Calculated properties

SiO2 on Si(001) (model 3), Si atom (bonded to 1 H at 1.46 Å and 3 O at 1.63 to 1.65 Å; bonded to the added H; 1.9 Å into the amorphous SiO2 from the interface) at a regular Si-Si bond with added H (charge -1; 0.5 Å into the Si from the interface) in a stack
functional: r2SCAN ΔSCF on HSE06 geometries
remark: atoms' shifts narrowly missed their lab check; one small model of the interface; the passivant doesn't stay bonded at the defect; the named bond stays whole, and another breaks; the frozen core made Si's shifts 12% too large in test molecules; includes this model's interface dipole
Si 2p BE shift (zero at the mean line inside defect-free Si): 2.68 eV

4H-SiC/SiO2 heterostructure formed on the polar faces, Si atom (bonded to 4 O at 1.56 to 1.76 Å; 0.0 Å from the defect's centre; 4.3 Å into the amorphous SiO2 from the interface at the Si face (0001) of 4H-SiC) at a Si dangling bond (backed by three O) (charge +1; 4.3 Å into the amorphous SiO2 from the interface at the Si face (0001) of 4H-SiC) in a stack
functional: PBEsol ΔSCF on HSE06 geometries
remark: atoms' shifts narrowly missed their lab check; one small model of the interface; the frozen core made Si's shifts 12% too large in test molecules
XPS binding-energy shift of Si 2p from the same atom's defect-free value: 2.24 eV
Si 2p initial-state shift referenced to the same atom without the defect: 2.26 eV
ΔEB^final(Si 2p), screening term only, vs. the same atom without the defect: -0.02 eV

diamond cubic silicon, germanium-germanium pair (GeSi–GeSi), charge 0, atom: Si with 3 Si at 2.35 Å and 1 Ge at 2.39 Å, 2.4 Å from the defect
functional: HSE06 ΔSCF on r2SCAN geometries
remark: such values missed their lab check; one k-point can split like atoms by about 0.3 eV; the frozen core may make Si's shifts 10 to 20% too large
Si 2p XPS chemical shift relative to the defect-free host: 0.00 eV

Si4O5N2 on Si(001), Si atom (bonded to 1 O at 1.65 Å and 3 Si at 2.32 to 2.36 Å; 3.7 Å from the defect's centre; 2.5 Å into the Si from the interface) at an N vacancy (charge 0; spin moment 1 μB; 1.0 Å into the amorphous Si4O5N2 from the interface) in a stack
functional: PBEsol ΔSCF on HSE06 geometries
remark: atoms' shifts narrowly missed their lab check; one small model of the interface; the mean of any spin-split line; atoms move off their sites; the frozen core made Si's shifts 12% too large in test molecules
XPS binding-energy shift of Si 2p from the same atom's defect-free value: -0.08 eV

α-quartz SiO2 in P3221, C on O's site next to interstitial H, charge +1, atom: Si with 3 O at 1.59 to 1.61 Å and 1 C at 1.87 Å, 1.9 Å from the defect
functional: HSE06 ΔSCF on r2SCAN geometries
remark: such values missed their lab check; the frozen core may make Si's shifts 10 to 20% too large
Si 2p XPS chemical shift relative to the defect-free host: 0.94 eV

4H-silicon carbide, fluorine-phosphorus pair (FC–PC), 4H polytype, charge +2, on the C site with 4 Si at 1.89 Å, atom: Si with 2 C at 1.85 to 1.86 Å, 1 P at 2.22 Å and 1 Si at 2.58 Å, 2.2 Å from the defect
functional: PBEsol ΔSCF on r2SCAN geometries
remark: such values missed their lab check; the frozen core may make Si's shifts 10 to 20% too large
Si 2p BE shift referenced to the same crystallographic site in the pristine host: 0.41 eV
Si 2p XPS chemical shift vs. the mean of all silicon sites in the defect-free crystal: 0.43 eV

HfO2/SiO2 on Si(110), Si atom (bonded to 3 Si at 2.31 to 2.33 Å; 0.0 Å from the defect's centre; 0.6 Å into the Si from the Si/SiO2 interface at the channel's lower face) at a Si dangling bond (backed by three Si, a centre of the Pb family) (charge -1; 0.6 Å into the Si from the Si/SiO2 interface at the channel's lower face) in a stack
functional: r2SCAN ΔSCF on HSE06 geometries
remark: atoms' shifts narrowly missed their lab check; one small model of the interface; the frozen core made Si's shifts 12% too large in test molecules
XPS binding-energy shift of Si 2p from the same atom's defect-free value: -1.49 eV